compound & case & functional & defect formation energy [eV] \\
\hline
orthorhombic GaLaO$_3$ & neutral $\mathrm{V_{O}}$, in the oxygen-rich limit & DFT-HSE06 & 5.46 \\